DFT results

HgZn3Se2Te2 (R3m) by CAM-B3LYP+SOC -> calculated direct band gap 2.415 eV